First-principles data

We ran PBEsol ΔSCF on r2SCAN geometries on the W$_{\mathrm{In}}$ defect in ZnGaInO$_4$ in P2/m, monoclinic (Ga and Zn ordered in rows, charge +3, on the In site with 6 O at 2.15 to 2.21 Å, atom: O with 1 W at 1.87 Å, 1 Zn at 2.15 Å and 2 In at 2.30 to 2.48 Å, 1.9 Å from the defect) (remark: such values missed their lab check) and found that its ΔE$_B$(O 1s) relative to the same site in the perfect lattice is 1.46 eV and its O 1s core-level shift with respect to the site-averaged pristine bulk value is 1.22 eV.